Calculated properties

Crystal, Case, Method, Remark, Result
HCHO* → CH2* + O* on Ru(0001) precovered with 1.3 cod nm⁻², "1.59 nm² cell, cod: 1,5-cyclooctadiene", optB88-vdW//rev-vdW-DF2, not checked against measurements, ΔE of reaction with adsorbates at infinite separation -1.00 eV
Ti(CH3)Cl3* + H* -> Ti(CH3)Cl2* + HCl* on Si/Ti-terminated Ti5Si3 (0001), -, RPBE//rev-vdW-DF2, this method puts whole depositions too far uphill; the program warned about an electronic state, ΔE of reaction with adsorbates at infinite separation 1.70 eV
the reaction BH3* → BH2* + H* on Rh(211) precovered with 1.7 hfac per nm², "1.78 nm² cell, hfac: hexafluoroacetylacetonate", optB88-vdW//rev-vdW-DF2, not checked against measurements; the layer has a lower arrangement that the search missed; the search may have missed a lower arrangement of the layer, ΔE of reaction with adsorbates at infinite separation -0.27 eV
*Al(CH3)I → *Al(CH3) + *I over Cu(111), -, r2SCAN+rVV10//rev-vdW-DF2, this method puts whole depositions too far uphill; a bond is so stretched that an adsorbate may be little more than its pieces, ΔE of reaction with adsorbates at infinite separation -0.06 eV
amorphous La2O3, "reaction La-O + HBr → La-Br + H-O of one molecule with one La-O bond, lowest found in a search over such bonds", PBE0-D3(BJ) on r2SCAN+rVV10 geometries, the same calculation in r2SCAN+rVV10 missed its lab check on reaction energies; a learned potential made the glass; the search is unsure in glasses with a metal; the attacked bond doesn't fully break, reaction energy relative to the gas-phase molecule and the pristine glass (negative = exothermic) -3.05 eV
the reaction cyclo[CH(SiI)CHCHCHCH]* → cyclo[CH(Si)CHCHCHCH]* + I* on Si/Ti-terminated C54-TiSi2(131) (axes a < b < c), -, optB88-vdW//rev-vdW-DF2, not checked against measurements, ΔE of reaction with adsorbates at infinite separation -0.88 eV
the reaction Ni(CH2CHCH2)(Cp)* + H* → Ni(CH2CHCH2)* + CpH* on Ni/Si-terminated NiSi(010) (axes b < a < c), -, r2SCAN+rVV10//rev-vdW-DF2, this method puts whole depositions too far uphill, ΔE of reaction with adsorbates at infinite separation -1.93 eV
the reaction CHNH* → HCN* + H* on Al-terminated NiAl(100), -, RPBE//rev-vdW-DF2, not checked against measurements, ΔE of reaction with adsorbates at infinite separation 0.50 eV
decomposition of adsorbed CHCC to adsorbed CHC and adsorbed atomic carbon on Hf/N-terminated HfN(100), -, rev-vdW-DF2, not checked against measurements, ΔE of reaction with adsorbates at infinite separation 1.14 eV
the reaction RuCl2(CO)3* + AlH3* → RuCl(CO)3* + AlH3Cl* on Al/Ru-terminated RuAl(110), -, r2SCAN+rVV10//rev-vdW-DF2, this method puts whole depositions too far uphill; the slab's lower magnetic state isn't used, ΔE of reaction with adsorbates at infinite separation -0.59 eV
bare monoclinic ZrO2(001), "etch step F2(g) → 2 F (each on 2 Zr), with the surface's Zr-O and O-O formed, and Zr-O parted (F2 breaking its F-F bond), 1.07 nm² cell", RPBE//r2SCAN+rVV10, "not checked against measurements; other bonds change too; the surface is metastable, as it has a lower form", E(product) − E(separated reactants) -4.81 eV
β-Si3N4(0001) with respective NH2 and NH surface densities of 6.0 and 6.0 nm⁻², "reaction N-SiHCl2* + H → N-SiCl2* + H2 (hydrogen abstraction by a radical; following N-H* + SiHCl3 → N-SiHCl2* + HCl; the grafted Si is bonded to one NH of the surface), lateral cell size 1.50 nm²", rev-vdW-DF2//r2SCAN+rVV10, not checked against measurements, "reaction energy with reactants and products at infinite separation -0.84 eV; net energy change for adsorption plus surface reaction, starting from separated reactants and excluding product desorption -0.90 eV; desorption energy E_des of the gaseous product 0.05 eV"
surface reaction CoCl2* + SiCl3* ⟶ CoCl* + SiCl4* on the Co/Si-terminated CoSi2(110) slab, -, RPBE//rev-vdW-DF2, this method puts whole depositions too far uphill, ΔE of reaction with adsorbates at infinite separation -0.23 eV
dissociation of adsorbed HBr into adsorbed Br and H on the Al-terminated (110) surface of D0₂₃-type ZrAl3, -, rev-vdW-DF2, not checked against measurements, ΔE of reaction with adsorbates at infinite separation -1.91 eV
*CC(O)CO → *CC(C)O + *O over Ir(100), -, RPBE//rev-vdW-DF2, not checked against measurements, ΔE of reaction with adsorbates at infinite separation 0.61 eV
amorphous phase of Si2N2O, "reaction Si-N + H2S → Si-SH + H-N of one molecule with one Si-N bond, at one 1.87 Å Si–N bond chosen for both a low-energy transition state and a low-energy product, with the attacked Si bonded to 1 O and 3 N and the leaving N bonded to 3 Si at 89° and 153° to the bond", rev-vdW-DF2 on r2SCAN+rVV10 geometries, the same calculation in r2SCAN+rVV10 missed its lab check on reaction energies; a learned potential made the glass, reaction energy relative to the gas-phase molecule and the pristine glass (negative = exothermic) -0.54 eV
amorphous La2Si2O7, "reaction La-O + HCl → La-Cl + H-O of one molecule with one La-O bond, at one 2.16 Å bond picked for a low product, with the attacked La bonded to 6 O, and the leaving O to 3 La at angles of 127° and 138° to the bond", rev-vdW-DF2 on r2SCAN+rVV10 geometries, the same calculation in r2SCAN+rVV10 missed its lab check on reaction energies; a learned potential made the glass; other bonds change too; the search is unsure in glasses with a metal; the molecule falls apart with no barrier; the attacked bond doesn't fully break, reaction energy relative to the gas-phase molecule and the pristine glass (negative = exothermic) -1.70 eV
the reaction TaF* → Ta* + F* on Si-terminated TaSi2(10-12) precovered with 2.6 SiCl per nm², 1.53 nm² cell, r2SCAN+rVV10//rev-vdW-DF2, this method puts whole depositions too far uphill, ΔE of reaction with adsorbates at infinite separation 1.50 eV
NH3(a) → NH2(a) + H(a) on the Mo(321) surface with a preadsorbed fluorine density of 10.8 atoms/nm², lateral cell area: 1.11 nm², rev-vdW-DF2, not checked against measurements, ΔE of reaction with adsorbates at infinite separation -0.18 eV
"fluorinated bixbyite In2O3(111), F areal density 3.4 × 10¹⁴ cm⁻²", "ligand transfer F* + Al(CH3)3 → CH3* + AlF(CH3)2, which hands CH3 to a top In atom (originally bonded to 3 O and 3 F; already with 1 CH3 in place of as many F), A = 1.78 nm² per surface cell", r2SCAN+rVV10, not checked against measurements; other bonds change too, "ΔE (separated reactants → separated products) -0.14 eV; energy change from the separated reactants to the products as adsorbed, desorption not included -2.70 eV; desorption energy (E_des) of the gas-phase product 2.57 eV"
amorphous La2Hf2O7, "reaction Hf-O + HF → Hf-F + H-O of one molecule with one Hf-O bond, lowest found in a search over such bonds", r2SCAN+rVV10, "this method missed its lab check on reaction energies; a learned potential made the glass; the search is unsure in glasses with a metal; may be too high, as the bonds picked for it gave no value; the attacked bond doesn't fully break", reaction energy relative to the gas-phase molecule and the pristine glass (negative = exothermic) -1.66 eV
clean wurtzite ZnO(10-10) surface, "reaction AlMe2* → AlMe* + Me* (further dissociation; following AlMe3 → AlMe2* + Me*; the grafted Al is bonded to two O and one Zn of the surface), lateral cell area of 1.34 nm²", RPBE//r2SCAN+rVV10, not checked against measurements, reaction energy ΔE -0.15 eV
reaction Si3H8* → SiH3SiH2* + SiH3* on Co/Si-terminated CoSi(100) precovered with 1.9 (EtCp) per nm², lateral cell area: 1.56 nm², r2SCAN+rVV10//rev-vdW-DF2, not checked against measurements; it may split as it lands; the slab's lower magnetic state isn't used, ΔE of reaction with adsorbates at infinite separation -1.12 eV
the reaction CHC* → C2* + H* on Sc/Si-terminated ScSi(010) (axes c < a < b), -, r2SCAN+rVV10//rev-vdW-DF2, not checked against measurements, ΔE of reaction with adsorbates at infinite separation -0.22 eV
"SiH2Cl2* dissociation to SiH2Cl* + Cl* over Si-precovered, Si-terminated NbSi2(10-12) (13.7 adatoms/nm²)", lateral cell area: 1.53 nm², r2SCAN+rVV10//rev-vdW-DF2, not checked against measurements; the surface itself rearranges; the layer has a lower arrangement that the search missed, ΔE of reaction with adsorbates at infinite separation -1.16 eV
amorphous phase of LaAlO3, "reaction Al-O + HCl → Al-Cl + H-O of one molecule with one Al-O bond, one typical site, d(Al–O) = 1.73 Å, ∠Al–O–X = 84°, 118° and 131° to this bond, attacked Al coordination 4 O, leaving O coordination 2 Al + 2 La", r2SCAN on r2SCAN+rVV10 geometries, the same calculation in r2SCAN+rVV10 missed its lab check on reaction energies; a learned potential made the glass; other bonds change too; the search is unsure in glasses with a metal; the molecule falls apart with no barrier; the attacked bond doesn't fully break; includes a lasting rearrangement of the glass, reaction energy relative to the gas-phase molecule and the pristine glass (negative = exothermic) 1.03 eV
"GaAs(110) surface, no adsorbates or surface termination groups", "reaction Si2Cl6 → SiCl3* + SiCl3* (dissociative adsorption; SiCl3 = trichlorosilyl), lateral cell area of 1.35 nm²", rev-vdW-DF2//r2SCAN+rVV10, not checked against measurements, energy of the product relative to the separated reactants -1.17 eV
surface step MoBr4* + SiH3* → MoBr3* + SiH3Br* at MoSi2(110) in its tetragonal phase with mixed Mo/Si termination, -, rev-vdW-DF2, this method puts whole depositions too far uphill, ΔE of reaction with adsorbates at infinite separation 0.49 eV
otherwise H-terminated 3C-SiC(001)-(2×1) surface, "reaction CH3* + H* → CH4(g) (recombinative desorption) at the two atoms of one dimer (Si-CH3 and Si-H), lateral cell area of 1.52 nm²", rev-vdW-DF2//r2SCAN+rVV10, not checked against measurements; other bonds change too, "energy of reaction to the separated products 2.52 eV; reaction energy ΔE before by-product desorption, products adsorbed 2.35 eV; E_des of the gaseous product 0.16 eV"
otherwise uncovered (11-20) surface of InN, "reaction CH3* → CH2* + H* (decomposition of an adsorbed fragment; the group's H moves to a surface N atom that is three or more bonds from its site, and its C atom bonds to a surface In atom that is two bonds from its site) at two bonded surface atoms (In-CH3 and N-H), lateral cell area of 1.40 nm²", HSE06-D3(BJ)//r2SCAN+rVV10, not checked against measurements; its electronic state is in doubt, "best-site reaction energy to the product, among the sites sampled -0.34 eV"
(100)-oriented Si0.5Ge0.5 with a 2×1 surface whose dimer atoms each carry one H, "etch step (*Si)2(*SiH)GeH → the surface without it + GeH2(g) (GeH2 leaving, with its neighbour's H), at the Ge that starts bonded to H at 1.54, Si at 2.40, Si at 2.41 and Si at 2.44 Å, whose 2.41 Å bond breaks, whose 2.40 Å bond breaks, whose 2.44 Å bond breaks, 1.22 nm² cell", HSE06-D3(BJ)//r2SCAN+rVV10, r2SCAN+rVV10 missed its lab check on desorption; for the first to leave a perfect terrace; one random arrangement of the alloy; other bonds change too, ΔEr (final state: separated products) 5.97 eV
borophosphosilicate glass with three B and two P to 14 Si (modelled as Si28B6P4O75), "reaction P=O + HCl → P(Cl)-OH of one molecule with one P=O bond, at one 1.46 Å bond picked as typical, with the attacked P bonded to 4 O, and the double bond's O to 1 P", PBE0-D3(BJ) on r2SCAN+rVV10 geometries, the same calculation in r2SCAN+rVV10 missed its lab check on reaction energies; the glass is a bond-switching model; the molecule splits at another bond first, reaction energy relative to the gas-phase molecule and the pristine glass (negative = exothermic) 0.89 eV